Simulation summary

the gas-phase dissociative ionization e⁻ + MoOCl(NMe2) → MoOCl⁺ + NMe2 + 2 e⁻ was studied in r2SCAN-D4//ωB97X-D3(BJ) (remark: not checked against measurements; a ground state's spin is unsure), where its thermodynamic threshold energy at 0 K equals 11.62 eV.

Within BEEF-vdW on rescaled rev-vdW-DF2 geometries, inward diffusion of H at the W(110) surface (1.8 H atoms/nm², from its most stable site on the surface to that up to 2.15 Å deep) is found to have an overall energy barrier without zero-point correction of 1.81 eV.

Within ωB97M-V//ωB97X-D3(BJ), an intermediate of the gas-phase ligand exchange Ni(CH2CHCH2)2 + Al(CH3)3 → Ni(CH2CHCH2)(CH3) + Al(CH2CHCH2)(CH3)2 (singlet, with both the old and the new bonds) (remark: not checked against measurements) is found to have a ΔH_298 with respect to the isolated reactants of -32.2 kJ mol⁻¹.

Within HSE06 on r2SCAN+rVV10 geometries, a free-standing (001) film of 8 cation layers cut from monoclinic (P21/c) HfO2 (in-plane lattice relaxed, with areas as cut, bare) (remark: this method missed its lab check; the k-mesh can miss a band edge) is found to have an ionisation energy I from bulk E_v (mean of top and bottom faces) of 8.66 eV.

Within r2SCAN on r2SCAN+rVV10 geometries, the reaction Si-O + HCl → Si-Cl + H-O of one molecule with one Si-O bond in OSG (SiCOH) with two methyl groups per three Si atoms (modeled as Si₂₇C₁₈O₄₅H₅₄) (one typical bond, r = 1.62 Å, θ(Si–O–Si) = 145°, nearest neighbors of attacked Si: 4 O, of leaving O: 2 Si) (remark: not checked against measurements; the glass is a bond-switching model) is found to have a ΔE(free molecule + empty glass → pre-reaction complex) of -0.15 eV.

The reaction Mo(cht)(CO)3 → Mo(cht)(CO)2* + CO (Mo(cht)(CO)3 = tricarbonyl(cycloheptatriene)molybdenum) at a full inhibitor layer of (dimethylamino)trimethylsilane (bound by SiMe3(NMe2) + H* → SiC3H9* + C2H7N; 2.7 per nm²) on amorphous Al2O3 with 7.2 OH per nm² (1.11 nm² cell, gas at 10 Pa) was studied in transition-state theory on r2SCAN+rVV10 (remark: not checked against measurements; a spectator ligand has slipped on or left its metal; one patch of a glass that a learned potential made; the slab has a lower form; with estimated vibrations), where its Arrhenius activation energy E_a with the adsorbed state as initial state, T = 250 °C equals 2.35 eV, its log10 of the pre-exponential factor for the reaction from the adsorbed state in s⁻¹ at 250 °C equals 11.8, its log k (base 10, k in s⁻¹) for the surface reaction from the adsorbed state at 250 °C equals -10.9, its base-10 logarithm of the reverse rate coefficient in s⁻¹ at 250 °C equals 8.4 and its log10 of the fraction of impinging molecules that react at 250 °C equals -21.9.

Si–O bond cleavage in Si(OSiH₃)₂(OH)-OSiH₃ (a cluster model of SiO₂) by H₃PO₄ together with H₃O⁺ in aqueous solution (with 3 extra water molecules treated explicitly, 1 mol L⁻¹ preassembled etchant, via an associative pathway) was studied in PBE0-D3(BJ)/SMD//B3LYP-D4 (remark: this method missed its lab check; the change with temperature is unreliable), where its log10 of the Eyring rate constant per bond (s⁻¹) at 80 °C and 1 M preassociated etchant equals 0.8 and its log10 of the Eyring rate constant per bond (s⁻¹) at 160 °C and 1 M preassociated etchant equals 0.9.

the gas-phase dissociative ionization e⁻ + AlCl(OEt) → AlCl⁺ + OEt + 2 e⁻ was studied in r2SCAN-D4//ωB97X-D3(BJ) (remark: not checked against measurements; a structure keeps a stray imaginary mode), where its thermodynamic threshold energy at 0 K equals 11.88 eV.

gaseous Ir4F20 in the saturated vapor over solid Ir4F20 (molecular solid, P21/c, 2 f.u. per primitive cell, assumed isostructural with the rhodium analogue) was studied in r2SCAN+rVV10//rev-vdW-DF2 (remark: the same calculation in rev-vdW-DF2 missed its lab check on differences between like compounds; melting and decomposition are ignored; the crystal's vibrations may need more k-points), where its y_i at T_sat(1 Torr) equals 1.

Within r2SCAN+rVV10, the reaction N-H* + Ru(acac)3 → N-Ru(acac)2* + Hacac (Ru(acac)3 = tris(acetylacetonato)ruthenium) on AlN(0001) with 75% of the surface Al atoms bearing NH₂ and 25% bearing NH₃ (in-plane cell area 1.00 nm²) (remark: crowded by its periodic images; the polar slab has an unscreened field) is found to have a zero-point energy difference between the transition state and the separated reactants of 0.00 eV.

A substitutional Ni impurity at the Si site in zinc-blende SiC (charge state -1, 3 unpaired electrons, free-carrier scattering neglected, defect concentration 1 × 10²⁰ cm⁻³) was studied in HSE06 (partly with r2SCAN force constants) + T-matrix and Boltzmann transport (remark: the same calculation in r2SCAN missed its lab check on dopants that give free carriers; leaves out scattering by the defect's spin or reorientation; from a small supercell, whose images affect the defect strongly), where its average phonon-defect scattering rate at 2 THz due to the mass difference only equals 0.086 ns⁻¹, its average phonon-defect scattering rate at 3 THz due to the mass difference only equals 0.52 ns⁻¹, its average phonon-defect scattering rate at 4 THz due to the mass difference only equals 2.2 ns⁻¹, its average phonon-defect scattering rate at 6 THz due to the mass difference only equals 29 ns⁻¹, its average phonon-defect scattering rate at 8 THz due to the mass difference only equals 110 ns⁻¹ and its average phonon-defect scattering rate at 12 THz due to the mass difference only equals 43 ns⁻¹.

Within PBEsol (partly with r2SCAN force constants) + T-matrix and Boltzmann transport, a substitutional Ga impurity at the Sn site in rutile SnO₂ in P4₂/mnm (-1 charge state, 1 × 10²⁰ defects per cm³, excluding phonon scattering by free carriers) (remark: the same calculation in r2SCAN missed its lab check on dopants that give free carriers; the defect's scattering is probably a little low) is found to have an average phonon-defect relaxation rate 1/τ at 1.5 THz, force-constant change only of 0.32 ns⁻¹, an average phonon-defect relaxation rate 1/τ at 2 THz, force-constant change only of 1.1 ns⁻¹, an average phonon-defect relaxation rate 1/τ at 3 THz, force-constant change only of 10 ns⁻¹, an average phonon-defect relaxation rate 1/τ at 4 THz, force-constant change only of 26 ns⁻¹, an average phonon-defect relaxation rate 1/τ at 6 THz, force-constant change only of 27 ns⁻¹ and an average phonon-defect relaxation rate 1/τ at 8 THz, force-constant change only of 47 ns⁻¹.

An In atom (bonded to 6 O; 3.99 Å from the defect) at an O vacancy holding two H (charge 0; as two H on metals; the missing O was bonded to 3 In and 1 Zn; nearest metals In at 2.1 Å, In at 2.3 Å, Zn at 2.3 Å, In at 2.4 Å and Zn at 2.9 Å) in amorphous InGaZnO4 was studied in HSE06 on r2SCAN geometries (remark: such values missed their lab check, which had only other elements; a learned potential made the glass; includes a lasting rearrangement of the glass), where its C_Q (e²qQ/h) of ¹¹⁵In equals -202 MHz.

Within r2SCAN+rVV10, a surface N atom (bonded to 2 H and Si; level with the surface's top heavy atom; one of 4 alike) of Si(100)-(2×1) with one NH₂ and one H coadsorbed on each dimer in a non-alternating arrangement along the row is found to have a N-H bond distance of 1.01 Å and a N-Si bond distance of 1.74 Å.

the aqueous cleavage of the Sn-O bond of Sn(OH)3-OIn(OH)2(H2O) (a cluster model of an oxide of In, Ga, Zn or Sn, such as IGZO or ITO) by oxalic acid (3 added explicit waters, c(etchant) = 1 mol/L, via initial addition of the new group to the metal) was studied in ωB97M-V/C-PCM//B3LYP-D4 (remark: this method missed its lab check; the vibrations don't confirm a saddle; includes the metal's uptake of water; the metal may hold too few waters; forms with a further bridge, which can be much lower, were left out), where its free energy of the Sn–O bond-forming transition state TS1 relative to the isolated reactants at 25 °C equals 6.0 kJ mol⁻¹.

A Cl atom (in BCl2; bonded to B, and to 2 Mo of the surface) of the adsorbed product of the step BCl3 → BCl2* + Cl* on pristine molybdenum (110) substrate (surface coverage 0.89 nm⁻²) was studied in r2SCAN ΔSCF on r2SCAN+rVV10 geometries (remark: its lab check passed, but had no case like this; the product may have lower forms), where its Cl 2p3/2 BE (vs. E_F, one-point calibration to experiment) equals 199.90 eV.

Within r2SCAN+rVV10//rev-vdW-DF2, Co(CH₃CH(CH₃)NCHCNCH(CH₃)CH₃) on the Co/Si-terminated CoSi(100) surface (remark: the same calculation in rev-vdW-DF2 missed its lab check; the energy of spin polarization is rev-vdW-DF2's; the slab's lower magnetic state isn't used) is found to have a formation energy ΔE_f with respect to solid cobalt and gaseous CH₄, NH₃ and H₂ of 7.00 eV.

The reaction Si-CH3 + H2O → Si-OH + CH4 of one molecule with one Si-CH3 bond in organosilicate glass (SiCOH) with one methyl group to three Si (modelled as Si30C10O55H30) (at one 1.83 Å bond picked for a low product, with the attacked Si bonded to 3 O and 1 C, and the leaving C to 3 H and 1 Si at angles of 109°, 112° and 113° to the bond) was studied in transition-state theory on r2SCAN+rVV10 (remark: not checked against measurements; the glass is a bond-switching model; no tunnelling or back reaction), where its decadic logarithm of the kinetic prefactor in s⁻¹ with the zero-point vibrational term at 900 °C equals 13.1.

Within r2SCAN+rVV10, polar orthorhombic (Pca21) HfO2 with Sm on 12.5% of the cation sites and compensating vacancies on 3.12% of the O sites (stress-free, one quasi-random Hf28Sm4O62 cell, lowest unconstrained path found for polarization reversal in 32 formula units) (remark: 4f levels left out) is found to have a transition-state volume per cation of 34.37 Å³ and a calculated E_g (at the transition state) of 4.11 eV.

the gas-phase electron-impact dissociative ionization HfFCl₃ + e⁻ → F⁺ + HfCl₃ + 2e⁻ was studied in B2GP-PLYP-D3(BJ)//ωB97X-D3(BJ) (remark: not checked against measurements), where its thermodynamic threshold energy at 0 K equals 24.22 eV.

Within r2SCAN+rVV10, the reaction SiH3CH3(g) → SiH2CH3* + H* (dissociative adsorption) at the two atoms of one dimer (bare Si and bare Si) on clean Si(001)-2×1, with one P atom in the nearest like top site that isn't bonded to the site (2.36 nm² cell) is found to have a bond distance of the new Si-Si bond in the product state of 2.34 Å and a r(H-Si), bond formed, in the product geometry of 1.49 Å.

Within a mean-field microkinetic model on rev-vdW-DF2 (worse than guessing on published processes), an AB-type thermal ALD cycle (A = RuCl₄, B = SiH₄) for RuSi on the Ru/Si termination of CsCl-type RuSi(110) (doses: 10 Pa for 2 s then 100 Pa for 10 s, with 5 s purges) (remark: this model missed its lab check; growth from the precursor alone may be false; some by-products' volatility is assumed; unlimited, CVD-like growth from an endless supply of gas, off the film's composition; the amount may depend on the film's assumed reach; the outcome rests on a by-product's vapour pressure, which is very unsure) is found to have a net Ru loading per cycle at T = 400 °C of 44 atoms/nm² and a net Si loading per cycle at T = 400 °C of 66 atoms/nm².

the aqueous conversion of [Co(CH3O3S)(H2O)5]⁺ (octahedral, quartet, ligand bound by 1 sulfuryl O) to [Co(CH3O3S)(H2O)4]⁺ (octahedral, quartet, ligand bound by 2 sulfuryl O) (balanced by liquid water; ligand, in any protonation state: methanesulfonate) was studied in LC-ωPBE-D3(BJ)/SMD//B3LYP-D4 with no outer waters (remark: not checked against measurements), where its standard Gibbs energy change at 25 °C equals 11.2 kJ mol⁻¹.

Within HSE06 on r2SCAN geometries, an In atom (bonded to 5 O; to 6 O without the defect; 2.60 Å from the defect) at an O vacancy holding one H (charge -1; as H on metal; the missing O was bonded to 3 In and 1 Zn; nearest metals Ga at 1.6 Å, In at 1.7 Å, In at 2.4 Å, Zn at 3.0 Å and In at 3.6 Å) in amorphous In-Ga-Zn-O (In:Ga:Zn = 2:1:1) (remark: such values missed their lab check, which had only other elements; a learned potential made the glass; metals trap two of the electrons, and in HSE06 such forms are almost never as stable as charge +1; the sign means little, as η is near 1) is found to have a C_Q (e²qQ/h) of ¹¹⁵In of -203 MHz.

Within transition-state theory with Eckart tunneling on PW6B95-D3(BJ)//ωB97X-D3(BJ), the gas-phase ligand exchange Pt(acac)2 + Zn(C2H5)2 → Pt(C2H5)(acac) + Zn(C2H5)(acac) (acac: acetylacetonate) (remark: not checked against measurements) is found to have a log₁₀ of the rate coefficient in cm³ molecule⁻¹ s⁻¹ at 100 °C in the high-pressure limit of -26.6, a log₁₀ of the rate coefficient in cm³ molecule⁻¹ s⁻¹ at 200 °C in the high-pressure limit of -24.3, a log₁₀ of the rate coefficient in cm³ molecule⁻¹ s⁻¹ at 300 °C in the high-pressure limit of -22.7 and a log₁₀ of the rate coefficient in cm³ molecule⁻¹ s⁻¹ at 400 °C in the high-pressure limit of -21.6.

Within harmonic transition-state theory on RPBE//rev-vdW-DF2, CNH* → CN* + H* on Ru(101̄5) is found to have a log10 of the forward rate constant in s⁻¹ at 200 °C of 2.7, a log10 of the forward rate constant in s⁻¹ at 300 °C of 4.5, a log10 of the forward rate constant in s⁻¹ at 400 °C of 5.9 and a log10(k_rev/s⁻¹) at 300 °C, per site at unit coverages of 1.3.

the second intermediate in the aqueous cleavage of the Si-H bond of Si(AsH2)(SiH3)(OH)-H (a cluster model of silicon with arsenic) by F⁻ (3 further explicit waters, etchant at 1 mol/L, associative path; at this point: with the bond broken and a new group on the center) was studied in ωB97M-V/SMD//B3LYP-D4, where its charge of the central Si in Knizia's intrinsic atomic orbital scheme equals 1.21 e, its net atomic charge of the leaving H from IAO population analysis equals -0.45 e and its Wiberg bond index of the newly formed Si–F bond equals 0.57.

A F interstitial in cubic Nb in Im3̄m was studied in DFT-PBEsol (remark: not checked against measurements), where its formation energy above that of the most favorable F site equals 0.00 eV.

the gas-phase abstraction Ru(EtCp)2 + H → Ru(cyclo[C(CHCH3)CHCHCHCH])(EtCp) + H2 was studied in transition-state theory with Eckart tunneling on r2SCAN-D4//ωB97X-D3(BJ) (remark: not checked against measurements), where its log₁₀ of the rate coefficient in cm³ molecule⁻¹ s⁻¹ at 100 °C in the high-pressure limit equals -10.2, its log₁₀ of the rate coefficient in cm³ molecule⁻¹ s⁻¹ at 200 °C in the high-pressure limit equals -10.2, its log₁₀ of the rate coefficient in cm³ molecule⁻¹ s⁻¹ at 300 °C in the high-pressure limit equals -10.2 and its log₁₀ of the rate coefficient in cm³ molecule⁻¹ s⁻¹ at 400 °C in the high-pressure limit equals -10.2.

Within LAK on r2SCAN geometries, an O atom (bonded to 2 In and 1 Ga; 2.27 Å from the defect) at an O vacancy (charge +2; the missing O was bonded to 2 In and 1 Ga; nearest metals Ga at 1.8 Å, In at 2.5 Å, In at 2.6 Å, In at 2.9 Å and In at 3.4 Å) in amorphous In-Ga-O with In:Ga = 2:1 (remark: such values missed their lab check; a learned potential made the glass; includes a lasting rearrangement of the glass) is found to have a ¹⁷O QCC (C_Q) of 4.16 MHz.

Within r2SCAN+rVV10, one Kr atom in amorphous HfSiO4 (at one cell's lowest site, centred 3.24 Å from the nearest atom of the undisturbed glass, closest contact Kr to O 3.31 Å, at rest) (remark: a learned potential made the glass) is found to have a highest harmonic normal-mode frequency of the gas species with the glass network fixed of 70 cm^-1, a 2nd highest guest harmonic frequency in the frozen-host approximation of 50 cm^-1 and a 3rd highest harmonic vibrational wavenumber of the guest in the rigid glass of 30 cm^-1.

the first intermediate in the aqueous cleavage of the Si-N bond of Si(NHSiH3)(OSiH3)(OH)-NHSiH3 (a cluster model of silicon oxynitride) by HF with H3O⁺ (3 further explicit waters, etchant at 1 mol/L, its parts already together, associative path; at this point: adduct) was studied in B3LYP-D4/C-PCM, where its silicon–nitrogen separation along the bond to the leaving group equals 2.005 Å, its new Si–F bond length equals 1.710 Å and its angle subtended at the central atom by the added group and the leaving group equals 179 degrees.